First-principles data

When CsLuCdS3 in Cmcm is calculated with optB88-vdW, the V/N is 28 A^3/atom.
When AlB3As4 in R3m is calculated with r²SCAN, the V/N is 16 A^3/atom.
When lutetium orthoniobate in I41/amd is calculated with HSE06, the V/N is 14 A^3/atom.
We ran PBEsol on Hf2FePdP2 in P-4m2 and found that its V/N is 16 A^3/atom.
When MnFe4Co2Pt in I4/mmm is calculated with r²SCAN, the V/N is 12 A^3/atom.
When NdS3 in Cmcm is calculated with rev-vdW-DF2, the V/N is 20 A^3/atom.
When Pd2AgSn in P4/mmm is calculated with TM, the V/N is 16 A^3/atom.
We ran HSEsol on FeIn3 in P42/mnm (remark: doubtful: a missing or small moment may come from starting with too little spin, or none) and found that its V/N is 20 A^3/atom.